Computed values

| Compound | Symmetry | Case | Method | Result |
|---|---|---|---|---|
| rock-salt NaF | - | ε_[111] = -1%, uniaxial | PBE+D3 | energy relative to the unstrained structure 0.232 meV/atom; axial stress under uniaxial loading (tensile positive) -0.574 GPa |
| GeSi3 | P-4m2 | -2.4% biaxial (001) strain at constant perpendicular cell length | MACE-MPA-0 (machine-learned potential) | energy relative to the unstrained structure 14.53 meV/atom; average of the two in-plane principal stresses (tension taken as positive) -4.918 GPa |
| Ga2AlBN4 | P-42m | +0.75% biaxial strain in the (001) plane | rev-vdW-DF2 | energy relative to the unstrained structure 1.025 meV/atom; average of the two in-plane principal stresses (tension taken as positive) 2.530 GPa |
| AlGaN2 | P3m1 | +1.2% biaxial strain parallel to (0001) | PET-OMat-S (machine-learned potential) | energy relative to the unstrained structure 4.187 meV/atom; average of the two in-plane principal stresses (tension taken as positive) 4.881 GPa |
| Ca3BN3 | P4/mmm | -2.4% biaxial strain in the (001) plane | MS2 | energy relative to the unstrained structure 11.62 meV/atom; average of the two in-plane principal stresses (tension taken as positive) -5.202 GPa |
| GeSiC2 | P-6m2 | -3% uniaxial deformation along [1-100], cell otherwise fixed | PET-OMat-S+D3(BJ) (machine-learned potential) | energy relative to the unstrained structure 18.31 meV/atom; axial stress under uniaxial loading (tensile positive) -14.39 GPa |
| rock-salt NaBr | - | ε_[001] = -2%, uniaxial | DFT (r2SCAN) | energy relative to the unstrained structure 1.297 meV/atom; axial stress under uniaxial loading (tensile positive) -0.990 GPa |
| zinc-blende SiC | - | ε_[110] = -2.4%, uniaxial | GFN1-xTB (tight binding) | energy relative to the unstrained structure 7.342 meV/atom; axial stress under uniaxial loading (tensile positive) -8.741 GPa |